DFT results

At the HSE06 level, orthorhombic Cd<sub>3</sub>(BO<sub>3</sub>)(PO<sub>4</sub>) (Pna2<sub>1</sub>) shows a calculated bandgap of 3.91 eV.